Calculated properties

r²SCAN shifted to the HSE06 gap+SOC predicts that Bi₃HSr₅ (#140) has a static refractive index n(0) of 3.26, an ε_inf of 10.6, a n(589 nm) of 3.69, a zero-frequency electronic birefringence Δn(0) of 0.068, a double refraction for 589 nm light of 0.066 and a direct absorption onset at α = 1 μm⁻¹ of 1.06 eV.

r²SCAN+rVV10 shifted to the HSE06 gap gives Ga₂I₈Mg (#12) a static refractive index n(0) of 2.08, an ε_inf of 4.33, a n(589 nm) of 2.17, a zero-frequency electronic birefringence Δn(0) of 0.095, a double refraction for 589 nm light of 0.114 and an Abbe coefficient of 15.

r²SCAN+U+rVV10 shifted to the HSE06 gap gives Br₇FrTi₂ (#11) a static refractive index n(0) of 1.98, an ε_inf of 3.92, a n(589 nm) of 2.06, a zero-frequency electronic birefringence Δn(0) of 0.109, a double refraction for 589 nm light of 0.144 and a direct absorption onset at α = 1 μm⁻¹ of 2.74 eV.

r²SCAN+rVV10 shifted to the HSE06 gap predicts that Br₄KNaRb₂ (#10) has a static refractive index n(0) of 1.63, an ε_inf of 2.65, a n(589 nm) of 1.65, a zero-frequency electronic birefringence Δn(0) of 0.003, a double refraction for 589 nm light of 0.003 and an Abbe coefficient of 37.